DFT results

amorphous multicomponent oxide with In, Ga and Zn cations in a mole ratio of 1:1:4, Zn atom (with a share of the trapped electrons; neighbours O at 1.93, 2.07 and 2.08 Å; nearest metal Zn at 2.59 Å; 1.62 Å from the defect) at an O vacancy (charge 0; the missing O was bonded to 4 Zn; nearest metals Zn at 1.6 Å, Zn at 1.7 Å, Zn at 1.8 Å, Zn at 1.8 Å and Ga at 3.5 Å); LAK ΔSCF on r2SCAN geometries (remark: not checked against measurements; a learned potential made the glass); Zn 2p XPS binding energy shift vs. the mean over Zn atoms in the defect-free film: 0.55 eV